{"formula": "tetragonal CoPt (100)/monoclinic Bi2Se3O10 (100) junction", "xc": "r2SCAN+rVV10", "remark": "this method failed a lab check: work of separation", "W_sep [J m⁻²]": 1.88}
{"formula": "tetragonal CdZnTe2 (001) [zincblende (100)]/tetragonal Ba3TiS5 (001) junction", "xc": "r2SCAN+rVV10", "W_sep [J m⁻²]": 0.83, "minimum atom–atom distance between film and substrate [Å]": 2.16, "potential step due to the interface dipole [eV]": 1.02}
{"formula": "Tl(0001) on Co-ended CoSi(111) (FeSi structure)", "xc": "r2SCAN+rVV10", "W_sep [J m⁻²]": 1.48, "interfacial work of adhesion (bounded above by 2γ of the metal) [J m⁻²]": 0.94, "contact angle [degrees]": 0, "vertical distance across the interface [Å]": 1.89}
{"formula": "amorphous Pr0.6Sc0.4O1.5/4H-SiC interface", "xc": "r2SCAN with hybrid band edges", "remark": "a learned potential made the glass; 4f levels left out", "valence band offset (hole barrier) [eV]": 2.016}
{"formula": "PtCoO2 (11−20) with a NiAl (110) overlayer", "xc": "r2SCAN+rVV10", "vertical distance across the interface [Å]": 1.88}
{"formula": "N-terminated diamond (100) covered by Mg", "xc": "r2SCAN with HSE06 band edges", "remark": "this method failed its lab check", "ΦBn [eV]": 3.31, "ΦBp [eV]": 1.98}
{"formula": "amorphous ZrO2/MoS2 monolayer interface", "xc": "r2SCAN", "remark": "a learned potential made the glass; this method failed its lab check", "dielectric layer mass density [g/cm³]": 5.262, "insulator's high-frequency relative permittivity ε∞": 4.525}
{"formula": "R-3m B6O(10-11) on P4bm Ba2TiSi2O8(100)", "xc": "r2SCAN+rVV10", "W_sep [J m⁻²]": 1.64, "minimum atom–atom distance between film and substrate [Å]": 1.40, "potential step due to the interface dipole [eV]": 2.29}
{"formula": "B2 ThTe (100)/tetragonal TeO2 (100) contact", "xc": "r2SCAN+rVV10 with HSE06 band edges", "remark": "this method failed a lab check: a barrier's change between two metals on one substrate", "ΦBn [eV]": 2.62, "ΦBp [eV]": 1.51}
{"formula": "chalcopyrite AgInTe2 (110)/tetragonal HgCdTe2 (100) [zincblende (110)] heterointerface, fit 2", "xc": "HSE06", "remark": "not checked against measurements", "valence band offset Ev(AgInTe2) − Ev(HgCdTe2) [eV]": 0.07, "conduction band offset Ec(AgInTe2) − Ec(HgCdTe2) [eV]": 0.41}
{"formula": "amorphous B0.7Si0.3O1.65/GaN interface", "xc": "r2SCAN", "remark": "a learned potential made the glass", "dielectric layer mass density [g/cm³]": 1.842, "insulator's high-frequency relative permittivity ε∞": 2.038}
{"formula": "MgO (001) with an AgMg (110) overlayer", "xc": "r2SCAN+rVV10", "remark": "this method failed a lab check: a work of adhesion's change between two substrates", "W_sep [J m⁻²]": 0.53, "interfacial work of adhesion (bounded above by 2γ of the metal) [J m⁻²]": 0.53, "contact angle [degrees]": 121}
{"formula": "PdSe2 on In2Se3-oct", "xc": "HSE06 with r2SCAN's spin-orbit shift", "calculated energy gap of In2Se3-oct [eV]": 1.504, "calculated energy gap of PdSe2 [eV]": 2.252}
{"formula": "defect chalcopyrite ZnIn2Se4 (100)/PbFCl-type LaSF (001) junction", "xc": "r2SCAN+rVV10", "W_sep [J m⁻²]": 0.31, "minimum atom–atom distance between film and substrate [Å]": 3.19, "potential step due to the interface dipole [eV]": -0.33}
{"formula": "Pm-3m RuAl(110) on P21/m HfSe3(001)", "xc": "r2SCAN+rVV10", "minimum atom–atom distance between film and substrate [Å]": 2.47, "potential step due to the interface dipole [eV]": -0.07}
{"formula": "AlGaSb2 (001) covered by TaAl3", "xc": "r2SCAN", "interface energy E_int [J m⁻²]": 1.38}
{"formula": "amorphous ZrO2 with a largely disordered Cu3Hf overlayer, interfacial oxygen 4.5 nm⁻²", "xc": "r2SCAN", "remark": "a learned potential made the glass", "metal work function after separation from the dielectric [eV]": 4.585}
{"formula": "L12-ordered CuAu3 (111)/hexagonal WS2 (0001) junction", "xc": "r2SCAN+rVV10", "minimum atom–atom distance between film and substrate [Å]": 2.85, "potential step due to the interface dipole [eV]": 0.66}
{"formula": "Rh(111) on HfSiO4(101) (zircon structure)", "xc": "r2SCAN+rVV10", "vertical distance across the interface [Å]": 2.24}
{"formula": "anosovite-type Ta3N5 (001)/trigonal ZrSe2 (0001) heterointerface", "xc": "r2SCAN+rVV10 with HSE06 band edges", "valence band offset Ev(Ta3N5) − Ev(ZrSe2) [eV]": 0.27, "conduction band offset Ec(Ta3N5) − Ec(ZrSe2) [eV]": 1.66}
{"formula": "Si (110) covered by PtSi", "xc": "r2SCAN with HSE06 band edges", "remark": "this method failed its lab check", "ΦBn [eV]": 0.71, "ΦBp [eV]": 0.41, "experiment": "PtSi on Si: Schottky barrier for electrons = 0.87 eV (n-type Si), Schottky barrier for holes = 0.2 eV (p-type Si, approximate value)"}
{"formula": "Co substituting for Ni at the NiSi2(110)/Si(110) interface", "case": "0.8×10¹⁴ per cm²", "xc": "r2SCAN", "remark": "an idealized interface; this method failed its lab check", "interface segregation energy with respect to a bulk-like site in NiSi2 [eV]": 0.08, "electron barrier change due to interface doping, ΦBn(doped) − ΦBn(clean) [eV]": 0.01}
{"formula": "La2SiO5 (−101) with an Al (111) overlayer", "xc": "r2SCAN+rVV10", "vertical distance across the interface [Å]": 2.14}
{"formula": "SiGe (110) covered by Nb3Ge", "xc": "r2SCAN", "interface energy E_int [J m⁻²]": 0.47}
{"formula": "I41/amd HfSiO4(101) on P-4m2 InGaSb2(100) [zincblende (110)]", "xc": "r2SCAN+rVV10 with HSE06 band edges", "valence band offset Ev(HfSiO4) − Ev(InGaSb2) [eV]": -3.45, "conduction band offset Ec(HfSiO4) − Ec(InGaSb2) [eV]": 3.72}
{"formula": "Ge (110) covered by ScPd", "xc": "r2SCAN with HSE06 band edges", "remark": "this method failed its lab check", "ΦBn [eV]": 0.42, "ΦBp [eV]": 0.23}
{"formula": "InGaAs2 (110) covered by ScGa3", "xc": "r2SCAN with HSE06 band edges", "remark": "this method failed its lab check", "ΦBn [eV]": -0.19, "ΦBp [eV]": 0.71}
{"formula": "cubic LaTe (100)/rhombohedral TlBiTe2 (10-14) junction", "xc": "r2SCAN+rVV10", "minimum atom–atom distance between film and substrate [Å]": 3.32, "potential step due to the interface dipole [eV]": -1.01}
{"formula": "P4/mmm FePt(001) on Fd-3m LiZn(100)", "xc": "r2SCAN+rVV10", "W_sep [J m⁻²]": 3.16, "minimum atom–atom distance between film and substrate [Å]": 2.54, "ΔΦ (FePt relative to LiZn) [eV]": 1.84}
{"formula": "interstitial H at the MoSi2(110)/Si(111) interface", "case": "1.95×10¹⁴ per cm²", "xc": "HSE06", "remark": "the contact is strongly strained; an idealized interface; the same calculation in r2SCAN failed its lab check", "energy difference, interstitial in the Si interior minus principal interface site [eV]": 1.72, "E(interstitial at interface) − E(main interface site) [eV]": 0.00, "E(interstitial in MoSi2 bulk) − E(main interface site) [eV]": 1.31}
{"formula": "Fm-3m VN(100) on R-3m RbNdSe2(0001)", "xc": "r2SCAN+rVV10 with HSE06 band edges", "remark": "this method failed a lab check: a barrier's change between two metals on one substrate; 4f levels left out", "ΦBn [eV]": 2.43, "ΦBp [eV]": 0.08}
{"formula": "KNb0.5Ta0.5O3/Ag0.5K0.5TaO3 heterostructure on SrTiO3(001)", "xc": "a dielectric-dependent hybrid+SOC", "valence band offset Ev(KTa0.5Nb0.5O3) − Ev(K0.5Ag0.5TaO3) [eV]": -0.356, "calculated energy gap of KNb0.5Ta0.5O3 [eV]": 3.378, "calculated energy gap of Ag0.5K0.5TaO3 [eV]": 3.496}